Task: estimate the r2SCAN+rVV10 result for one CO2 molecule in densified vitreous SiO₂ (energetically preferred site in one glass model, centered 2.48 Å from the nearest atom of the unperturbed network, closest approach C–O at 2.58 Å, guest at rest) (remark: the glass is a bond-switching model).
Answer: rigid-host harmonic frequency ω of guest mode 7 (in descending order of frequency) 130 cm⁻¹, rigid-host harmonic frequency ω of guest mode 8 (in descending order of frequency) 100 cm⁻¹ and rigid-host harmonic frequency ω of guest mode 9 (in descending order of frequency) 90 cm⁻¹